| Compound | Space group | Method | Energy of mixing from AlN and GaN in the Fm-3m structure [meV/atom] |
|---|---|---|---|
| Al3GaN4 | Pm-3m | CHGNet 0.3.0+D3(BJ) (machine-learned potential) | 24.39 |